Calculated properties

Task: estimate the r2SCAN with half a core hole result for an O atom (neighbours Zn at 1.88 Å (which has 3 O), Zn at 1.95 Å (5 O), Zn at 2.03 Å (4 O), In at 2.18 Å (5 O)) in amorphous indium gallium zinc oxide with an atomic ratio of In:Ga:Zn = 5:1:6 (non-defective cell, melt-quench realization 5, spectrum broadened by 1 eV, photon energies calibrated using the experimental ZnO peak) (remark: such values missed their lab check; a learned potential made the glass).
Answer: onset energy of the oxygen K-edge NEXAFS spectrum at the 0.25 Mb level 531.26 eV, spectral centroid E_c of the oxygen K-edge absorption in the range 528 to 548 eV 539.08 eV, O K-edge NEXAFS peak position (1st of 4) 532.6 eV, O K-edge NEXAFS peak energy (2nd peak out of 4) 536.5 eV, O K-edge XANES peak position (peak 3 of 4) 539.4 eV and position of the 4th of 4 absorption peaks at the O K edge 544.8 eV

Q: What does r2SCAN+rVV10 give for polar o-Hf₀.₅Zr₀.₅O₂ co-doped on the cation sublattice with Zn (3.12%) and W (3.12%) (fully relaxed, single Hf₁₅Zr₁₅ZnWO₆₄ SQS)?
A: The crystal density is 8.268 g/cm³ and the effective polar-mode frequency is 302 cm⁻¹.

Task: estimate the DFT (r2SCAN) result for V_OH defect (one H inside an O vacancy) in a-In-Si-Zn-O with In:Si:Zn = 3:1:2 (charge state +1, H bonded to Zn (1.72 Å) and In (2.04 Å), closest O 2.79 Å away from H) (remark: a learned potential made the glass; this method's wavenumbers just missed their lab check).
Answer: highest harmonic wavenumber of H 1378 cm⁻¹ and q_Bader(H) -0.48 e

Q: What does HSE06 on r2SCAN geometries give for an In atom (bonded to 6 O; 3.60 Å from the defect) at an O vacancy (charge +2; the missing O was bonded to 3 In; nearest metals In at 2.3 Å, In at 2.5 Å, In at 3.2 Å, In at 3.6 Å and In at 3.7 Å) in indium zinc oxide (amorphous, 5 In per 1 Zn) (remark: such values missed their lab check, which had only other elements; a learned potential made the glass; includes a lasting rearrangement of the glass)?
A: The nuclear quadrupole interaction constant C_Q(¹¹⁵In) is 144 MHz.

Task: estimate the r2SCAN on HSE06 geometries result for the Sc_Ga–V_Ga complex in Ga1 N1 (charge -1, spin 1, about Cs symmetry, nucleus: Ga with 4 N at 1.92 to 1.95 Å, 1.92 Å from the atom with the most spin, mean of 2 alike) (remark: the isotropic part lacks core polarization; in a test radical the isotropic part was over 25% off the all-electron value).
Answer: ⁶⁹Ga isotropic hyperfine coupling -52.2 MHz and Ga-69 dipolar hyperfine constant A_dip (A∥ = A_iso + 2A_dip) 0.54 MHz

Task: estimate the PBEsol on HSE06 geometries result for the Mg_Zr–Si_Zr complex in monoclinic ZrO₂ (charge -1, spin 1/2, about C1 symmetry, nucleus: O with 3 Zr at 2.09 to 2.17 Å, 2.71 Å from the atom with the most spin) (remark: this charge is never the stable one).
Answer: ¹⁷O isotropic hyperfine coupling constant -6.19 MHz, anisotropic part b of the ¹⁷O hyperfine interaction (A∥ = a_iso + 2b) -9.99 MHz, nuclear quadrupole coupling constant of ¹⁷O 1.08 MHz and integrated spin magnetization in the atom's Voronoi volume 0.064 electrons

Q: What does r2SCAN+rVV10//rev-vdW-DF2 give for H₂_ad on the CoAl(110) facet terminated by both Al and Co in the presence of 14.3 preadsorbed aluminum atoms per nm² (cell cross-section 0.91 nm^2) (remark: the same calculation in rev-vdW-DF2 missed its lab check on clean surfaces; an adsorbed state may be short-lived; the slab's lower magnetic state isn't used)?
A: The energy of adsorption (negative = exothermic) is -0.05 eV.

Task: estimate the TASK result for an O vacancy with 2 N in place of 2 O beside it near the interface of amorphous Al2O3 on β-Ga2O3(-201) (1.1 Å into the amorphous Al2O3 from interface 1) (remark: one site in one model; shallow levels aren't counted; involves a charge at which two N have bonded as N2 or its anion; the defect moves or rebonds away from this site; includes a wider rearrangement of the stack).
Answer: favoured charge state q at E_F = E_VBM of β-Ga₂O₃ 2 e and stable charge with the Fermi level at the CBM of β-Ga₂O₃ 0.00 e

Q: What does optB88-vdW//rev-vdW-DF2 give for the reaction SiCl4* → SiCl3* + Cl* on Si-terminated TaSi2(10-12) precovered with 6.5 Br per nm² (1.53 nm² cell) (remark: the same calculation in rev-vdW-DF2 missed its lab check on clean surfaces' barriers; the barrier may be too high, as the path starts above the reactants' lowest state; the layer rearranges into a higher form than its reference, and a lower one may exist; DFT didn't follow the whole path)?
A: The E_TS − E_IS, with the adsorbed reactant as initial state is 2.23 eV, the apparent activation energy relative to the gas-phase reactant is 1.73 eV and the ΔE_TS relative to the clean surface (gas-phase reference for both) is 1.71 eV.

Q: What does PW6B95-D3(BJ)//ωB97X-D3(BJ) give for the gas-phase silylation reaction YCl₃ + Si₂Cl₆ → Y(SiCl₃)Cl₂ + SiCl₄ (remark: not checked against measurements; a species has a lower isomer; an atom bridges the metal and another atom in the product)?
A: The enthalpy of reaction at 298 K is 54.4 kJ mol⁻¹.

Q: What does r2SCAN with HSE06 band edges give for Pd on Ga's site in zinc-blende GaP (space group F-43m) (remark: a charge may not be stable; a further charge may be stable)?
A: The lowest thermodynamically stable charge state is -3 e.

Q: What does TASK give for the H-decorated V_O near the interface between the (100) face of orthorhombic Hf₀.₅Zr₀.₅O₂ and amorphous SiO₂ (at a depth of 1.9 Å in amorphous SiO₂ from interface 1) (remark: one site in one model; a metastable level in HSE06; the passivant doesn't stay bonded at the defect; the same calculation in HSE06 missed its lab check)?
A: The Fermi energy, from the orthorhombic Hf₀.₅Zr₀.₅O₂ VBM, at which charge states +1 and 0 are equally stable is 5.15 eV.

Task: estimate the RPBE//rev-vdW-DF2 result for the reaction SiH2OC(CH3)(CHC(CH3)(O))* → SiHOC(CH3)(CHC(CH3)(O))* + H* on Rh(100).
Answer: E_TS − E_IS, with the adsorbed reactant as initial state 0.30 eV

Q: What does BEEF-vdW on rescaled rev-vdW-DF2 geometries give for the S adatom on the stepped Ru(10-15) surface (S at 1.0 at./nm², strongest binding site) (remark: the same calculation in rev-vdW-DF2 missed its lab check on pure metals)?
A: The energy of adsorption per S atom from H₂S gas with release of H₂ gas (negative for an exothermic process) is -2.58 eV.

Task: estimate the rev-vdW-DF2 result for the reaction Ta((CH3)3CN)(HN(CH3)2)(N(CH3)2)2(NH)* → Ta((CH3)3CN)(N(CH3)2)2(NH)* + HN(CH3)2* on N-terminated ε-TaN(10-11) (remark: this method puts whole depositions too far uphill).
Answer: reaction energy E_rxn, non-interacting separate adsorbates -1.70 eV

Task: estimate the PBEsol on HSE06 geometries result for the point defect Coᵢ in Si (charge 0, spin 1/2, about D3d symmetry, nucleus: Si with 4 Si at 2.36 Å, 5.9 Å from the atom with the most spin, mean of 12 alike) (remark: not HSE06's ground state; another electronic state than HSE06's; not a gapped ground state in this method).
Answer: integrated spin magnetization in the atom's Voronoi volume 0.006 electrons

Q: What does DFT (r2SCAN) give for interstitial H near the interface of pseudomorphic In0.5Ga0.5P on GaAs(001) (5.3 Å into the In0.5Ga0.5P from interface 1, bonded to 1 P at charge +1, bonded to 1 Ga at charge -1, Fermi level at the VBM of GaAs, against H2 molecules) (remark: one site in one model; its depth differs with its charge; not checked against measurements)?
A: The defect formation energy in charge state +1 is 0.83 eV and the defect formation energy in charge state -1 is 2.07 eV.

Q: What does r2SCAN with half a core hole give for an O atom (neighbours Ga at 1.85 Å (which has 4 O), Ga at 1.90 Å (5 O), In at 2.13 Å (6 O)) in indium gallium oxide (amorphous, 1 In per 2 Ga) (non-defective cell, melt-quench realization 6, spectrum broadened by 1 eV, photon energies calibrated using the experimental ZnO peak) (remark: such values missed their lab check; a learned potential made the glass)?
A: The onset energy of the oxygen K-edge NEXAFS spectrum at the 0.25 Mb level is 532.57 eV, the spectral centroid E_c of the oxygen K-edge absorption in the range 528 to 548 eV is 539.00 eV, the O K-edge NEXAFS peak position (1st of 2) is 534.5 eV and the O K-edge NEXAFS peak energy (2nd peak out of 2) is 538.5 eV.

Task: estimate the PBEsol ΔSCF on r2SCAN+rVV10 geometries result for a surface Hf atom (bonded to 6 O, and to O of the adsorbate; 1.6 Å below the adsorbate-free surface's top heavy atom; one of 2 alike) beside the adsorbed product of the step O-Si(OEt)3* + H2O → O-Si(OH)(OEt)2* + EtOH (earlier: Si(OEt)4 binds at O-H and loses OEt as EtOH) on hydroxylated m-HfO₂(-111) slab with 2.3 singly coordinated and 2.3 bridge-bonded OH groups per nm² of surface (θ = 0.76 nm⁻²) (remark: its lab check passed, but had no case like this; the product may have lower forms; less sure for a transition metal in a compound).
Answer: Hf 4f7/2 binding energy shift relative to the substrate peak 0.18 eV

Q: What does DD-r2SCAN + one-dimensional multiphonon theory with HSE06 coupling give for the point defect Te_O in cubic In₂O₃ (μ_tot(q = +1) = 1 μB, μ_tot(q = 0) = 0 μB) (remark: one charge is never the lowest (negative U); the host also self-traps holes; from an extrapolated curve; depends on where the coupling is taken; such values missed their lab check badly, and real capture can be far faster)?
A: The direct multiphonon-emission cross section for valence-band hole capture at 300 K, q = 0 is 2.8e-23 cm².

Q: What does DFT (r2SCAN) give for Al3 Ta1 (space group I4/mmm, no. 139) (D0₂₂ structure, uniaxial compression along [100], other stresses relaxed)?
A: The compressive true stress σ_true at 11% compressive strain is 21.4 GPa, the compressive true stress σ_true at 11.6% compressive strain is 21.4 GPa, the compressive true stress σ_true at 12% compressive strain is 21.3 GPa, the compressive true stress σ_true at 12.5% compressive strain is 21.0 GPa, the compressive true stress σ_true at 13% compressive strain is 20.3 GPa and the compressive true stress σ_true at 14% compressive strain is 16.7 GPa.

Q: What does all-electron r2SCAN ΔSCF on r2SCAN+rVV10 geometries give for a C atom (bonded to 3 H and C; one of 3 alike) of gaseous tert-butylamine (tBuNH2) (isolated gas-phase molecule)?
A: The C 1s CLS relative to C coordinated to 4 H in an isolated CH₄ molecule is -0.51 eV.

Task: estimate the binary-encounter-Bethe (BEB) theory on G0W0 levels//ωB97X-D3(BJ) result for gaseous BCl(OiPr) (name: chloro(isopropoxo)boron) (remark: this method missed its lab check).
Answer: peak total electron-impact ionisation cross-section 15.2 Å²

Task: estimate the DD-PBE0 result for interstitial H in amorphous In-Ga-Mg-O with an In:Ga:Mg atomic ratio of 1:1:1 (remark: a learned potential made the glass; not checked against measurements).
Answer: std. dev. over sites of the lowest single-hop barrier for the proton to move to another O, charge +1 0.30 eV

Task: estimate the rev-vdW-DF2 result for the band of the Si-H stretch of SiH2 bonded to N and O (2 modes per cell) at the reacting site after the step O-SiMe3* + SiH2(NEt2)2 → O-SiH2(NEt2)* + SiMe3(NEt2) (earlier: SiMe3(NMe2) binds at O-H and loses NMe2 as HNMe2) on α-cristobalite SiO2(101) with 4.9 single silanols per nm² (1.6 nm² cell) (remark: the product may have lower forms).
Answer: mean bond distance of the stretching bonds 1.492 Å

Q: What does HSE06 on r2SCAN geometries give for an O atom (bonded to 2 In and 2 Ga; to 2 In and 1 Ga without the defect; 2.90 Å from the defect) at an O vacancy holding one H (charge -1; as H on metal; the missing O was bonded to 1 In, 1 Ga and 2 Zn; nearest metals Ga at 1.7 Å, Zn at 1.9 Å, Zn at 1.9 Å, In at 2.6 Å and Ga at 3.2 Å) in amorphous indium gallium zinc oxide with an atomic ratio of In:Ga:Zn = 4:2:3 (remark: such values missed their lab check; a learned potential made the glass; metals trap two of the electrons, and in HSE06 such forms are almost never as stable as charge +1)?
A: The oxygen-17 quadrupolar coupling C_Q is 2.84 MHz.

Q: What does rev-vdW-DF2 give for an ordered monolayer of the sulfonic acid C6H6O3S (R-SO3H → RSO3* + H*, R = phenyl, H* on a surface anion) on unfunctionalized RuO₂(110) (coverage 2.55 molecules nm⁻², 1 per surface cell) (remark: this kind of calculation missed its lab check; r2SCAN+rVV10's magnetism here may be an artefact; such changes were mostly too negative; without spin, though the layer may be magnetic)?
A: The change in work function after coating (Δφ) is -0.64 eV.

Q: What does rev-vdW-DF2 give for AlHF2 adsorbed on Al-terminated NiAl(100)?
A: The vibrational zero-point energy change accompanying adsorption is 0.02 eV, the net Bader charge of the adsorbate is -1.09 e, the work function shift on adsorption at 1 adsorbate per 1.0 nm² is 0.34 eV and the top harmonic vibrational frequency of the adsorbed species is 1891 cm⁻¹.

Task: estimate the DFT (r2SCAN) result for a Zn atom (bonded to 5 O; 2.69 Å from the defect) at an O vacancy holding two H (charge +2; as one H on metal and a hydroxyl; the missing O was bonded to 3 In and 1 Zn; nearest metals In at 2.2 Å, In at 2.4 Å, Zn at 2.5 Å, In at 3.1 Å and In at 3.2 Å) in amorphous indium gallium zinc oxide with an atomic ratio of In:Ga:Zn = 1:3:6 (remark: such values missed their lab check; a learned potential made the glass).
Answer: nuclear quadrupole coupling constant C_Q of ⁶⁷Zn 17.3 MHz and η (EFG) 0.46

Task: estimate the BEEF-vdW on rev-vdW-DF2 geometries result for an ordered monolayer of the carboxylic acid C7H6O2 (R-COOH → RCOO* + H*, R = phenyl, H* on a surface anion) on clean rutile SnO₂(110) slab (coverage 2.33 molecules nm⁻², 1 per surface cell) (remark: this kind of calculation missed its lab check; sensitive to the slab's thickness; such changes were mostly too negative).
Answer: work function change upon coating (vacuum level shift, no band bending) -2.42 eV

Q: What does hybrid DFT (HSE06) give for the point defect Bi_Si in beta-Si₃N₄ (charge -2, spin 1/2, about Cs symmetry, nucleus: N with 3 Si at 1.73 to 1.77 Å, 3.06 Å from the atom with the most spin, mean of 2 alike)?
A: The ¹⁴N A-tensor eigenvalue of smallest magnitude is 5.04 MHz, the intermediate-magnitude principal value of the ¹⁴N hyperfine tensor is 5.06 MHz, the principal ¹⁴N hyperfine coupling constant of largest magnitude is 8.67 MHz and the core-polarization correction to the ¹⁴N Fermi-contact hyperfine coupling is -1.03 MHz.

Task: estimate the rev-vdW-DF2 result for an ordered monolayer of the thiol C10H5F17S (R-SH → RS* + ½ H2, R = 1H,1H,2H,2H-perfluorodecyl) on bare Ti(0001) surface (coverage 2.25 molecules nm⁻², 1 per surface cell) (remark: not checked against measurements; r2SCAN+rVV10's magnetism here may be an artefact).
Answer: bare-substrate work function 4.57 eV